Simulation summary

MS-B86bl run on Mo₃Co₂NiSi₃ (11-20) surface in P3m1, no. 156, 7.6 Å thick (remark: doubtful: it includes the strain energy of another functional's geometry) finished: surface energy per unit area = 2.12 J m⁻²
DFT (r2SCAN) run on LaSeCl in Pnma, (100) surface, 7.5 Å film finished: surface energy per unit area = 0.71 J m⁻²
DFT (r2SCAN) run on IrRh₈ (001) surface in I4/mmm, no. 139, 5.7 Å thick finished: surface energy per unit area = 2.67 J m⁻²
PET-OMat-S (machine-learned potential) run on Ba3Pd2Zn4 in C2/m, (110) surface, 8.3 Å film finished: surface energy per unit area = 0.53 J m⁻²
DFT (r2SCAN) run on SnZnO₂ (001) surface in P-1, no. 2, 22.2 Å thick (remark: doubtful: it includes the strain energy of another functional's geometry) finished: surface energy per unit area = 0.32 J m⁻²
PET-OMat-S (machine-learned potential) run on Ba₃Au₂Ge₄ (110) surface in C2/m, no. 12, 8.3 Å thick finished: surface energy per unit area = 0.55 J m⁻²
DFT (PBEsol) run on ScInGa2N4 in C2/m, (010) surface, 6.3 Å film finished: surface energy per unit area = 1.76 J m⁻²
DFT (r2SCAN) run on YTaN₂O (100) surface in Pnma, no. 62, 11.4 Å thick finished: surface energy per unit area = 1.63 J m⁻²
MACE-MPA-0 (machine-learned potential) run on RuRh2Pd in P4/mmm, (110) surface, 3.8 Å film finished: surface energy per unit area = 2.17 J m⁻²
LDA (VWN) run on Ti₂CSb (11-20) surface in R-3m, no. 166, 6.4 Å thick (remark: doubtful: it includes the strain energy of another functional's geometry) finished: surface energy per unit area = 2.06 J m⁻²
rMS-RPBEl run on In₂Te₃ (10-11) surface in R-3c, no. 167, 12.2 Å thick (remark: doubtful: it includes the strain energy of another functional's geometry) finished: surface energy per unit area = -0.07 J m⁻²
DFT (PBEsol) run on Mg₂Zn₃Se₄Te (11-20) surface in R3m, no. 160, 6.2 Å thick finished: surface energy per unit area = 0.38 J m⁻²
optB88-vdW run on Pt5Cu in C2/m, (110) surface, 10.7 Å film (remark: doubtful: it includes the strain energy of another functional's geometry) finished: surface energy per unit area = 2.03 J m⁻²
DFT (PBEsol) run on NdCoSi₃ (100) surface in I4mm, no. 107, 8.1 Å thick finished: surface energy per unit area = 1.55 J m⁻²
hybrid DFT (HSE06) run on Ti5Co6Cu in Immm, (001) surface, 6.0 Å film (remark: doubtful: it includes the strain energy of another functional's geometry) finished: surface energy per unit area = 2.55 J m⁻²
hybrid DFT (HSE06) run on LaCoSb2 in P4/nmm, (100) surface, 6.5 Å film (remark: doubtful: it includes the strain energy of another functional's geometry) finished: surface energy per unit area = 0.83 J m⁻²
optB86b-vdW+SOC run on Pu₂Rh₂In (100) surface in P4/mbm, no. 127, 3.7 Å thick (remark: doubtful: it includes the strain energy of another functional's geometry) finished: surface energy per unit area = 1.57 J m⁻²
DFT (r2SCAN) run on Hf4AuSnN2 in P-6m2, (11-20) surface, 6.5 Å film finished: surface energy per unit area = 1.75 J m⁻²
DFT (PBEsol) run on LaSbP₂ (010) surface in Cm, no. 8, 4.0 Å thick (remark: doubtful: the cells may differ in a second way, such as a distortion that only some of them made, so their differences needn't come from the stated change) finished: surface energy per unit area = 0.68 J m⁻²
OFR2 run on RhGa₄ (001) surface in P-42₁c, no. 114, 13.0 Å thick (remark: doubtful: it includes the strain energy of another functional's geometry) finished: surface energy per unit area = 1.14 J m⁻²
DFT (r2SCAN) run on Ag2Cu3 in P4/nmm, (110) surface, 8.1 Å film finished: surface energy per unit area = 1.29 J m⁻²
mBEEF run on LiCaSn (11-20) surface in P-6m2, no. 187, 9.7 Å thick (remark: doubtful: it includes the strain energy of another functional's geometry) finished: surface energy per unit area = 0.76 J m⁻²
DFT (r2SCAN) run on HfPd₃Al₂ (10-10) surface in P-3m1, no. 164, 11.5 Å thick finished: surface energy per unit area = 1.76 J m⁻²
DFT (r2SCAN) run on Hg₃S₂Se (010) surface in Cc, no. 9, 12.7 Å thick finished: surface energy per unit area = 0.20 J m⁻²